{"compound": "WMo(BO3)2", "space_group": "R-3, no. 148", "method": "r²SCAN+U", "largest site-resolved magnetic moment [Bohr magnetons]": 1.82, "saturation magnetic polarisation Js [T]": 0.00, "FM stabilisation energy against the most favourable competing order [meV per magnetic atom]": -11}
{"compound": "Zr2N", "space_group": "P-3m1, no. 164", "method": "r²SCAN", "remark": "the magnetic order is undecided", "largest site-resolved magnetic moment [Bohr magnetons]": 0.08, "saturation magnetic polarisation Js [T]": 0.13, "unsigned degree of spin polarisation at EF [%]": 41}